A surface Co atom (bonded to 9 Co, and to Cl of the adsorbate; 0.1 Å above the adsorbate-free surface's top heavy atom; one of 3 alike) beside adsorbed atomic Cl on bare Co(0001) surface (coverage 1.19 per nm²) was studied in r2SCAN+rVV10, where its Co-Co bond length (min) equals 2.43 Å, its largest bonded Co–Co distance equals 2.55 Å and its surface–adsorbate Co–Cl bond length equals 2.33 Å.